Calculated properties

## zinc telluride, shear strain of +3% between the [001] and [110] directions
DFT-r2SCAN results
E(ε) − E(0): 2.761 meV/atom
shear stress: 1.010 GPa

## 1T-hafnium diselenide [P-3m1], +1.5% biaxial strain parallel to (0001), zero out-of-plane strain
rev-vdW-DF2 results
E(ε) − E(0): 3.798 meV/atom
mean biaxial stress (tension positive): 1.983 GPa

## α′-InAg3, +1% strain applied along the [111] axis
DFT-PBEsol results
remark: doubtful: the k-mesh, or the interpolation on it, may be too coarse
E(ε) − E(0): 0.018 meV/atom
σ_uniaxial (tensile > 0): 0.453 GPa

## wurtzite cadmium selenide [P63mc], +0.75% strain applied along the [11-20] axis
bond-order (force field) results
E(ε) − E(0): 0.244 meV/atom
σ_uniaxial (tensile > 0): 0.385 GPa